1. Nb$_{2}$TiMo [F$\bar{4}$3m]: r²SCAN atomic volume 16.9 Å³ per atom
2. KHgBiF$_{6}$ [P$\bar{6}$]: GGA-PBEsol atomic volume 14.1 Å³ per atom
3. pyrite-type SiN$_{2}$, -1% uniaxial deformation along [111]: GGA-PBEsol atomic volume 7.2 Å³ per atom
4. Ga$_{4}$Sb$_{3}$As [R3m]: GGA-PBEsol atomic volume 27.1 Å³ per atom